## MAX-phase GaMo2C
HSEsol results
density of states N(E) averaged over approximately EF ± 0.2 eV: 0.444 states/eV per atom

## ScTiAuGa (space group P4mm)
GGA-PBEsol results
density of states N(E) averaged over approximately EF ± 0.2 eV: 0.889 states/eV per atom
⟨vF⟩: 2.897 10⁵ m/s
Hill-averaged shear modulus GH: 50.99 GPa
E_VRH: 133.5 GPa
elastic constant C11: 154.3 GPa
elastic constant C12: 79.02 GPa

## GaAg2Zr (space group I4/mmm, #139)
HSE results
density of states N(E) averaged over approximately EF ± 0.2 eV: 0.408 states/eV per atom
⟨vF⟩: 5.728 10⁵ m/s

## TaGe (space group P3m1, #156)
TASK results
density of states N(E) averaged over approximately EF ± 0.2 eV: 0.514 states/eV per atom

## L21 GaCu2Sc
HSE results
density of states N(E) averaged over approximately EF ± 0.2 eV: 0.251 states/eV per atom
⟨vF⟩: 7.770 10⁵ m/s

## BaPt2Zn2 (space group I4/mmm)
HSE results
density of states N(E) averaged over approximately EF ± 0.2 eV: 0.256 states/eV per atom

## Al3CuNiPdY3 (space group P-6, #174)
r²SCAN results
density of states N(E) averaged over approximately EF ± 0.2 eV: 0.691 states/eV per atom

## rock-salt indium(II) telluride
HSE results
density of states N(E) averaged over approximately EF ± 0.2 eV: 0.438 states/eV per atom
⟨vF⟩: 10.48 10⁵ m/s